DFT results

Compound	Case	Theory	Remark	log10(rate/s⁻¹) per free site, from the gas at 1 Torr and 250 °C	log10(rate/s⁻¹) per free site, from the gas at 1 Torr and 600 °C
hydroxyl-terminated monoclinic-phase HfO$_{2}$(001) carrying 7.6 bridging OH groups per nm²	etch step *Hf + *OH + HI(g) → *Hf-I + H2O(g) (HI turning OH into H2O), simulation cell with a 1.06 nm² cross-section parallel to the surface	transition-state theory on RPBE//r2SCAN+rVV10	not checked against measurements; a barrierless path may exist; the products lie above the transition state	0.0	1.0